Simulation summary

compound; space group; system; functional; remark; ¹⁷O isotropic hyperfine coupling constant [MHz]; ¹⁷O anisotropic hfi parameter (A∥ − a)/2 [MHz]; ¹⁷O quadrupolar coupling constant C_Q [MHz]; site spin magnetisation (Voronoi-cell integration) [electrons]
baddeleyite-type hafnium oxide; -; Te_O, charge +1, spin 1/2, on the O site with 3 Hf at a mean 2.08 Å, about C1 symmetry, nucleus: O with 3 Hf at 2.05 to 2.16 Å, 3.18 Å from the atom with the most spin; PBEsol on HSE06 geometries; this charge is never the stable one; -7.51; -3.28; -0.79; 0.033
monoclinic ZrO2; P21/c; F on O's site next to Si on Zr's site, charge 0, spin 1/2, on the O site with 4 Zr at a mean 2.21 Å, about C1 symmetry, nucleus: O with 1 Si at 1.67 Å and 2 Zr at 2.13 to 2.20 Å, 1.67 Å from the atom with the most spin; DD-PBE0 on HSE06 geometries; this charge is never the stable one; -54.7; -10.1; -2.88; 0.061